Relaxed structures from a DFT study of Re on Si's site at the 90° Shockley partial in Si (Fd-3m)

They can include metastable forms and reference structures, such as a clean host or a free molecule. Learned potentials proposed many of the starting structures, and made any amorphous part.

The defect in the dipole's cell (ReSi575, net moment 1 μB), relaxed in r2SCAN:
576
Lattice="18.8602 -18.9094 0.0129 21.0645 18.9094 -0.0214 0 0 15.3992" pbc="T T T"
Si 19.641 -16.15 0.019
Si 21.829 -15.347 0.02
Si 15.068 -13.004 0.016
Si 21.738 -12.99 0.014
Si 17.29 -12.206 0.017
Si 23.923 -12.159 0.012
Si 10.548 -9.871 0.017
Si 17.261 -9.841 0.013
Si 23.9 -9.817 0.008
Si 19.487 -9.054 0.011
Si 19.519 -6.693 0.011
Si 26.131 -6.693 0
Si 8.26 -5.885 0.01
Si 15.069 -5.899 0.005
Si 21.748 -5.902 0.008
Si 28.344 -5.924 0.022
Si 34.824 -3.65 -0.003
Si 28.392 -3.576 0.03
Si 15.168 -3.532 0.004
Si 21.853 -3.544 0.008
Si 3.682 -2.757 0.02
Si 17.441 -2.757 0.004
Si 24.087 -2.752 0
Si 17.737 -0.408 0.012
Si 1.084 0.396 0.032
Si 20.256 2.746 0.004
Si 34.018 2.692 0.011
Si 7.339 2.792 0.001
Si 13.742 2.895 0.016
Si 29.314 3.417 0.043
Si 22.505 3.543 0.002
Si 36.228 3.542 0.009
Si 15.951 3.606 0.006
Si 29.359 5.831 0.02
Si 16.014 5.941 0.009
Si 22.615 5.902 0.002
Si 31.605 6.637 0
Si 18.225 6.708 0.002
Si 24.86 6.678 0.003
Si 24.892 9.045 0.002
Si 11.643 9.067 -0.01
Si 18.249 9.054 0.005
Si 13.848 9.83 0.024
Si 20.456 9.847 -0.002
Si 27.128 9.827 0.012
Si 20.424 12.203 -0.003
Si 27.103 12.203 0.001
Si 16.029 12.929 -0.006
Si 22.632 12.994 -0.005
Si 22.539 15.353 -0.006
Si 18.115 16.129 -0.006
Si 3.35 -0.398 0.082
Si 7.63 0.429 0.072
Si 13.828 12.164 0.056
Si 30.609 -2.853 0.161
Si 13.347 0.613 0.263
Si 31.172 -0.62 0.699
Si 11.134 0.617 1.254
Si 33.371 -0.62 1.682
Si 11.72 -3.426 1.806
Si 10.576 2.869 1.759
Si 16.328 -16.149 1.946
Si 18.527 -15.345 1.947
Si 18.422 -12.989 1.939
Si 25.024 -12.957 1.923
Si 13.895 -12.259 1.939
Si 20.63 -12.198 1.937
Si 13.892 -9.866 1.93
Si 20.598 -9.841 1.933
Si 27.187 -9.816 1.907
Si 16.132 -9.065 1.94
Si 29.405 -9.092 1.926
Si 9.43 -9.044 1.942
Si 22.806 -9.041 1.934
Si 29.403 -6.771 1.933
Si 16.167 -6.688 1.941
Si 22.836 -6.691 1.932
Si 9.435 -6.639 1.93
Si 18.414 -5.909 1.937
Si 25.051 -5.907 1.926
Si 11.687 -5.826 1.869
Si 25.143 -3.555 1.927
Si 4.835 -3.534 1.949
Si 18.518 -3.545 1.94
Si 33.763 -2.91 1.939
Si 20.769 -2.752 1.93
Si 14.057 -2.702 1.908
Si 21.043 -0.401 1.913
Si 27.615 -0.426 1.881
Si 23.313 0.39 1.864
Si 37.714 0.4 1.92
Si 23.61 2.74 1.917
Si 4.076 2.761 1.935
Si 16.963 2.755 1.936
Si 32.74 3.378 1.928
Si 19.19 3.545 1.931
Si 25.901 3.496 1.917
Si 6.226 3.609 1.905
Si 12.709 3.732 1.921
Si 32.72 5.794 1.92
Si 19.295 5.9 1.928
Si 25.984 5.871 1.919
Si 12.733 6.039 1.93
Si 14.948 6.741 1.934
Si 21.519 6.696 1.926
Si 8.341 6.77 1.862
Si 28.265 9.031 1.937
Si 14.953 9.069 1.945
Si 21.555 9.056 1.926
Si 17.155 9.842 1.931
Si 23.78 9.846 1.924
Si 17.122 12.183 1.932
Si 23.756 12.21 1.923
Si 19.313 12.986 1.924
Si 25.98 13.009 1.926
Si 19.218 15.336 1.92
Si 21.401 16.142 1.918
Si 21.085 18.501 1.929
Si 31.596 -6.009 2.021
Si 27.36 -2.782 1.957
Si 7.059 -2.706 1.956
Si 14.528 -0.373 2.009
Si 4.48 0.414 2.002
Si 16.745 0.401 1.96
Si 30.394 2.644 2.031
Si 28.246 6.633 1.96
Si 31.583 -3.684 2.098
Si 6.793 -0.339 2.107
Si 29.813 0.339 2.324
Si 11.233 -0.342 3.462
Si 34.265 0.336 3.691
Si 9.467 3.685 3.695
Si 26.09 -9.067 3.839
Si 12.776 -9.034 3.847
Si 12.793 -6.634 3.825
Si 24.077 -2.758 3.847
Si 10.66 -2.649 3.753
Si 24.295 -0.403 3.821
Si 36.574 -0.419 3.792
Si 1.106 0.404 3.849
Si 26.514 0.372 3.772
Si 33.988 2.702 3.829
Si 13.682 2.784 3.827
Si 22.516 3.541 3.843
Si 36.212 3.53 3.838
Si 22.625 5.904 3.846
Si 9.449 6.01 3.764
Si 24.872 6.685 3.841
Si 24.909 9.061 3.844
Si 20.415 12.193 3.849
Si 27.146 12.254 3.846
Si 22.622 12.985 3.846
Si 22.522 15.341 3.843
Si 18.114 16.143 3.842
Si 19.649 -16.146 3.872
Si 21.834 -15.341 3.871
Si 15.065 -13.013 3.859
Si 21.734 -12.991 3.863
Si 17.288 -12.215 3.862
Si 23.926 -12.193 3.858
Si 10.547 -9.873 3.862
Si 17.263 -9.85 3.859
Si 23.891 -9.85 3.856
Si 19.488 -9.061 3.858
Si 19.522 -6.701 3.857
Si 26.094 -6.74 3.85
Si 28.309 -6.037 3.855
Si 15.054 -5.871 3.864
Si 21.746 -5.905 3.855
Si 8.323 -5.804 3.864
Si 28.333 -3.73 3.864
Si 34.826 -3.621 3.89
Si 15.127 -3.494 3.869
Si 21.85 -3.549 3.851
Si 8.311 -3.389 3.854
Si 3.658 -2.766 3.865
Si 17.421 -2.744 3.866
Si 3.337 -0.406 3.872
Si 17.721 -0.394 3.921
Si 13.429 0.426 3.901
Si 19.992 0.395 3.871
Si 20.266 2.747 3.853
Si 26.983 2.701 3.87
Si 7.294 2.894 3.857
Si 15.898 3.555 3.855
Si 29.355 5.824 3.912
Si 15.99 5.908 3.858
Si 31.609 6.631 3.853
Si 18.206 6.686 3.852
Si 11.641 6.775 3.852
Si 18.238 9.035 3.851
Si 11.638 9.095 3.859
Si 13.856 9.817 3.878
Si 20.445 9.837 3.851
Si 27.148 9.862 3.854
Si 13.843 12.14 3.911
Si 16.024 12.949 3.866
Si 30.467 -2.867 4.029
Si 29.323 3.426 3.975
Si 7.703 0.604 4.124
Si 29.907 -0.616 4.534
Si 9.907 0.608 5.124
Si 27.692 -0.612 5.522
Si 10.444 2.853 5.628
Si 11.71 -3.436 5.739
Si 33.417 -0.433 5.72
Si 37.702 0.394 5.71
Si 8.356 6.75 5.715
Si 21.106 18.509 5.746
Si 16.301 -16.157 5.789
Si 18.509 -15.357 5.794
Si 18.413 -12.998 5.791
Si 25.022 -12.943 5.797
Si 13.94 -12.209 5.784
Si 20.622 -12.208 5.789
Si 20.587 -9.852 5.787
Si 13.915 -9.833 5.771
Si 27.194 -9.826 5.76
Si 22.795 -9.059 5.78
Si 29.399 -9.062 5.795
Si 9.43 -9.05 5.789
Si 16.15 -9.049 5.782
Si 16.181 -6.682 5.778
Si 22.818 -6.713 5.782
Si 29.398 -6.74 5.803
Si 9.434 -6.648 5.785
Si 31.603 -6 5.845
Si 18.426 -5.906 5.781
Si 25.028 -5.942 5.775
Si 11.681 -5.834 5.763
Si 4.82 -3.551 5.781
Si 25.09 -3.606 5.777
Si 18.532 -3.548 5.779
Si 27.3 -2.894 5.768
Si 20.783 -2.752 5.778
Si 33.707 -2.796 5.787
Si 7.029 -2.709 5.771
Si 14.017 -2.696 5.818
Si 21.063 -0.402 5.788
Si 4.32 0.408 5.824
Si 16.586 0.406 5.844
Si 23.301 0.403 5.769
Si 16.948 2.749 5.782
Si 4.079 2.773 5.784
Si 23.595 2.753 5.776
Si 19.182 3.538 5.773
Si 25.868 3.529 5.772
Si 32.86 3.507 5.786
Si 6.236 3.631 5.801
Si 12.656 3.586 5.754
Si 12.701 5.932 5.763
Si 19.293 5.896 5.775
Si 25.969 5.895 5.775
Si 32.784 5.88 5.775
Si 14.913 6.698 5.785
Si 21.52 6.688 5.771
Si 28.225 6.668 5.805
Si 14.935 9.038 5.801
Si 21.554 9.048 5.772
Si 28.257 9.052 5.784
Si 17.145 9.812 5.778
Si 23.779 9.835 5.77
Si 17.124 12.153 5.776
Si 23.751 12.2 5.768
Si 19.308 12.986 5.773
Si 25.972 12.995 5.77
Si 19.22 15.343 5.769
Si 21.407 16.146 5.769
Si 31.581 -3.677 5.901
Si 6.528 -0.374 5.884
Si 14.263 -0.335 5.946
Si 30.637 2.681 5.881
Si 31.232 0.373 6.176
Si 9.814 -0.373 7.309
Si 26.772 0.336 7.535
Si 10.409 -2.682 7.596
Si 24.45 -0.409 7.637
Si 34.518 0.37 7.608
Si 9.464 3.678 7.588
Si 9.441 6.001 7.642
Si 19.64 -16.15 7.72
Si 21.828 -15.347 7.721
Si 15.071 -12.998 7.716
Si 21.738 -12.99 7.715
Si 17.292 -12.203 7.718
Si 23.922 -12.16 7.713
Si 10.549 -9.867 7.716
Si 17.262 -9.838 7.713
Si 23.899 -9.818 7.709
Si 12.785 -9.055 7.698
Si 19.488 -9.052 7.712
Si 26.107 -9.035 7.686
Si 12.814 -6.669 7.675
Si 19.52 -6.692 7.711
Si 26.129 -6.695 7.7
Si 8.261 -5.885 7.71
Si 15.07 -5.898 7.705
Si 21.748 -5.901 7.708
Si 28.342 -5.927 7.723
Si 28.387 -3.582 7.73
Si 34.812 -3.636 7.686
Si 8.186 -3.511 7.699
Si 15.168 -3.531 7.704
Si 21.854 -3.542 7.708
Si 3.682 -2.757 7.721
Si 17.442 -2.757 7.704
Si 24.089 -2.751 7.7
Si 17.736 -0.408 7.711
Si 36.727 -0.413 7.666
Si 1.085 0.397 7.732
Si 19.975 0.396 7.692
Si 20.251 2.746 7.701
Si 27.016 2.697 7.658
Si 34.015 2.706 7.716
Si 7.34 2.792 7.702
Si 13.741 2.895 7.716
Si 29.325 3.44 7.725
Si 22.498 3.544 7.697
Si 36.225 3.547 7.706
Si 15.95 3.605 7.706
Si 29.358 5.835 7.716
Si 16.013 5.941 7.709
Si 22.613 5.902 7.7
Si 31.609 6.641 7.699
Si 11.645 6.744 7.683
Si 18.225 6.707 7.702
Si 24.857 6.681 7.701
Si 24.891 9.047 7.7
Si 11.643 9.067 7.692
Si 18.249 9.052 7.704
Si 13.848 9.83 7.727
Si 20.456 9.848 7.698
Si 27.126 9.83 7.711
Si 20.424 12.203 7.696
Si 27.103 12.206 7.7
Si 16.023 12.938 7.689
Si 22.632 12.995 7.695
Si 22.54 15.353 7.694
Si 18.107 16.133 7.691
Si 3.35 -0.397 7.782
Si 7.631 0.429 7.772
Si 13.827 12.165 7.761
Si 30.601 -2.851 7.861
Si 13.347 0.612 7.962
Si 31.137 -0.608 8.364
Si 11.134 0.617 8.955
Si 33.342 -0.611 9.365
Si 11.72 -3.426 9.506
Si 10.577 2.868 9.46
Si 16.321 -16.15 9.644
Si 18.523 -15.346 9.647
Si 18.421 -12.99 9.641
Si 25.025 -12.956 9.623
Si 13.894 -12.26 9.639
Si 20.629 -12.198 9.638
Si 13.892 -9.867 9.631
Si 20.598 -9.842 9.634
Si 27.188 -9.814 9.607
Si 16.131 -9.065 9.64
Si 29.405 -9.088 9.628
Si 9.431 -9.045 9.643
Si 22.806 -9.04 9.635
Si 29.403 -6.766 9.636
Si 16.166 -6.689 9.641
Si 22.836 -6.691 9.632
Si 9.436 -6.64 9.63
Si 18.413 -5.909 9.637
Si 25.052 -5.906 9.625
Si 11.687 -5.827 9.57
Si 25.142 -3.555 9.627
Si 4.835 -3.535 9.649
Si 18.518 -3.545 9.64
Si 33.753 -2.9 9.629
Si 20.769 -2.753 9.629
Si 14.057 -2.703 9.608
Si 21.043 -0.401 9.611
Si 27.606 -0.425 9.581
Si 23.314 0.389 9.56
Si 37.711 0.401 9.617
Si 23.603 2.74 9.608
Si 4.076 2.762 9.635
Si 16.963 2.755 9.635
Si 32.726 3.38 9.629
Si 19.189 3.544 9.631
Si 25.888 3.496 9.594
Si 6.227 3.61 9.606
Si 12.71 3.731 9.621
Si 32.718 5.795 9.622
Si 19.296 5.899 9.628
Si 25.981 5.87 9.615
Si 12.733 6.039 9.63
Si 14.948 6.74 9.634
Si 21.519 6.696 9.626
Si 8.342 6.772 9.563
Si 28.264 9.032 9.634
Si 14.953 9.067 9.645
Si 21.555 9.056 9.625
Si 17.155 9.843 9.627
Si 23.78 9.846 9.624
Si 17.122 12.184 9.624
Si 23.756 12.21 9.623
Si 19.312 12.987 9.622
Si 25.98 13.009 9.626
Si 19.215 15.337 9.615
Si 21.4 16.143 9.616
Si 21.083 18.501 9.628
Si 31.594 -6 9.725
Si 27.358 -2.779 9.655
Si 7.059 -2.706 9.657
Si 14.528 -0.374 9.709
Si 4.481 0.415 9.702
Si 16.746 0.4 9.66
Si 30.374 2.655 9.708
Si 28.242 6.633 9.652
Si 31.575 -3.671 9.801
Si 6.794 -0.339 9.807
Si 29.799 0.352 10.013
Si 11.233 -0.342 11.162
Si 34.253 0.325 11.383
Si 9.467 3.685 11.395
Si 26.096 -9.056 11.539
Si 12.774 -9.037 11.548
Si 12.792 -6.636 11.525
Si 24.074 -2.76 11.547
Si 10.659 -2.65 11.454
Si 24.291 -0.408 11.52
Si 36.568 -0.421 11.488
Si 1.105 0.405 11.547
Si 26.505 0.373 11.471
Si 26.958 2.704 11.547
Si 33.972 2.685 11.529
Si 13.683 2.783 11.527
Si 22.517 3.539 11.54
Si 36.201 3.522 11.54
Si 22.626 5.903 11.545
Si 9.449 6.01 11.464
Si 24.872 6.684 11.54
Si 18.238 9.035 11.549
Si 24.909 9.059 11.543
Si 20.415 12.192 11.547
Si 27.146 12.252 11.546
Si 22.622 12.984 11.546
Si 22.521 15.341 11.541
Si 18.115 16.143 11.539
Si 19.648 -16.146 11.57
Si 21.834 -15.34 11.571
Si 15.056 -13.021 11.562
Si 21.736 -12.988 11.563
Si 17.282 -12.22 11.563
Si 23.929 -12.188 11.558
Si 10.547 -9.879 11.564
Si 17.259 -9.854 11.56
Si 23.896 -9.843 11.556
Si 19.485 -9.063 11.559
Si 19.52 -6.703 11.557
Si 26.105 -6.724 11.551
Si 28.322 -6.01 11.557
Si 15.053 -5.873 11.564
Si 21.745 -5.906 11.555
Si 8.323 -5.806 11.564
Si 28.351 -3.693 11.567
Si 21.848 -3.552 11.551
Si 34.829 -3.627 11.573
Si 15.127 -3.495 11.569
Si 8.311 -3.39 11.554
Si 3.657 -2.766 11.565
Si 17.42 -2.745 11.566
Si 3.337 -0.406 11.571
Si 17.721 -0.395 11.62
Si 13.429 0.425 11.6
Si 19.993 0.395 11.57
Si 20.268 2.746 11.552
Si 7.294 2.894 11.557
Si 15.899 3.554 11.556
Si 29.353 5.828 11.608
Si 15.991 5.906 11.558
Si 31.605 6.625 11.556
Si 18.207 6.686 11.551
Si 11.641 6.776 11.552
Si 11.638 9.096 11.559
Si 13.856 9.819 11.577
Si 20.446 9.836 11.55
Si 27.149 9.859 11.553
Si 13.843 12.142 11.609
Si 16.026 12.945 11.559
Si 30.485 -2.809 11.736
Si 29.299 3.423 11.653
Si 7.704 0.604 11.823
Si 29.918 -0.517 12.258
Si 9.907 0.608 12.824
Si 27.695 -0.586 13.229
Si 10.444 2.853 13.327
Si 11.71 -3.437 13.438
Si 33.449 -0.484 13.417
Si 37.7 0.391 13.408
Si 8.356 6.752 13.414
Si 21.105 18.508 13.444
Si 16.298 -16.159 13.488
Si 18.506 -15.358 13.492
Si 18.412 -12.999 13.49
Si 25.023 -12.942 13.496
Si 13.924 -12.227 13.487
Si 20.621 -12.207 13.489
Si 20.588 -9.851 13.486
Si 13.907 -9.846 13.471
Si 27.196 -9.823 13.459
Si 9.428 -9.054 13.489
Si 16.144 -9.057 13.482
Si 22.797 -9.057 13.479
Si 29.4 -9.059 13.493
Si 9.434 -6.651 13.485
Si 16.178 -6.688 13.478
Si 22.82 -6.71 13.481
Si 29.401 -6.735 13.502
Si 31.603 -5.991 13.54
Si 18.423 -5.909 13.481
Si 25.032 -5.935 13.475
Si 11.68 -5.835 13.463
Si 4.82 -3.552 13.48
Si 25.096 -3.599 13.477
Si 18.531 -3.55 13.478
Si 27.305 -2.874 13.471
Si 20.781 -2.753 13.478
Si 33.734 -2.828 13.489
Si 7.028 -2.709 13.471
Si 14.017 -2.697 13.518
Si 21.062 -0.403 13.488
Si 4.319 0.408 13.522
Si 16.587 0.406 13.544
Si 23.301 0.402 13.468
Si 16.951 2.749 13.483
Si 4.08 2.773 13.483
Si 23.594 2.752 13.475
Si 32.792 3.446 13.489
Si 19.186 3.538 13.474
Si 25.866 3.528 13.465
Si 6.236 3.632 13.5
Si 12.657 3.586 13.453
Si 32.76 5.847 13.48
Si 12.702 5.931 13.462
Si 19.294 5.896 13.475
Si 25.97 5.893 13.475
Si 14.914 6.697 13.484
Si 21.521 6.687 13.471
Si 28.226 6.662 13.506
Si 14.937 9.037 13.499
Si 21.555 9.047 13.472
Si 28.256 9.046 13.485
Si 17.146 9.812 13.476
Si 23.78 9.833 13.47
Si 17.125 12.152 13.473
Si 23.751 12.198 13.468
Si 19.309 12.984 13.471
Si 25.973 12.993 13.47
Si 19.22 15.341 13.467
Si 21.407 16.145 13.467
Si 31.589 -3.665 13.596
Si 6.528 -0.374 13.583
Si 14.264 -0.335 13.646
Re 30.551 2.633 13.561
Si 31.31 0.387 13.934
Si 9.814 -0.373 15.009
Si 26.765 0.335 15.242
Si 10.409 -2.682 15.296
Si 24.446 -0.411 15.34
Si 34.527 0.358 15.308
Si 9.463 3.678 15.286
Si 9.441 6.001 15.34
Si 12.783 -9.057 15.397
Si 26.108 -9.033 15.385
Si 12.814 -6.671 15.374
Si 8.186 -3.511 15.398
Si 36.735 -0.417 15.368
Si 19.976 0.397 15.393
Si 26.992 2.692 15.362
Si 11.645 6.744 15.381
